Calculated properties

BaScAgS<sub>2</sub>Se in Cmcm, #63, (110)-oriented surface, d<sub>slab</sub> = 7.7 Å
functional: HISS
IP: 5.3 eV

HgTeSe<sub>2</sub>, substitutional As impurity at the Se site (AsSe) in a sheet, on 1 of 24 sublattice sites
functional: PBEsol
substitution energy: 1.1 eV

LiH<sub>3</sub>S<sub>2</sub> in C2/m, #12
functional: PBEsol+D3
calculated E<sub>gap</sub>: 4.1 eV

ordered Hg<sub>0.25</sub>Zn<sub>0.75</sub>S<sub>0.25</sub>Te<sub>0.75</sub> in Amm2, #38, neutral Zn antisite on the Hg site (ZnHg), 32 atoms per supercell, pure elements as reference
functional: MS2
remark: doubtful: it includes the strain energy of another functional's geometry
energy of formation: -0.6 eV

Co<sub>4</sub>Pd in R-3m, #166, (11-20)-oriented surface, d<sub>slab</sub> = 6.3 Å
functional: MEAM (force field)
E<sub>surf</sub>: 2.1 J/m²

La<sub>3</sub>NiAlS<sub>7</sub> in P6<sub>3</sub>, #173, substitutional Bi impurity at the Ni site (BiNi), on 1 of 4 sublattice sites
functional: r2SCAN
remark: not the ground state
net magnetic moment of the simulation cell (spin only): 5 μB
largest local magnetic moment (spin contribution): 1.411 μB

Ti2CrIr in P4/mmm, neutral Ti-on-Ir antisite, 32-atom cell, from the pure elements
functional: r²SCAN+rVV10
remark: doubtful: it includes the strain energy of another functional's geometry
energy of formation: 2.6 eV

silver monochloride in R3m, #160, substitutional Se impurity at the Cl site (SeCl) (site 2 of 4), on 1 of 16 sublattice sites
functional: SevenNet-l3i5 (machine-learned potential)
substitution energy: 1.5 eV